[r²SCAN] Sc4BiS3 (I4/mmm), ε_[110] = -2%, uniaxial: mean transverse strain = 0.604 %
[r²SCAN] Hg3SSe2 (P3m1), ε_[0001] = -2%, uniaxial: mean transverse strain = 0.645 %
[HSE] AlB3As4 (R3m), ε_[1-100] = +1%, uniaxial: mean transverse strain = -0.145 %
[r²SCAN] SrCa3Cu4 (P3m1), +1% uniaxial strain along [1-100]: mean transverse strain = -0.295 %